Computed values

Task: estimate the PBEsol result for tetragonal Y2Pd3ZnSi4 (P-4m2) (-2% biaxial strain in the (001) plane).
Answer: density of states within about 0.2 eV of the Fermi energy 0.302 states/eV per atom and mean in-plane stress (negative in compression) -1.181 GPa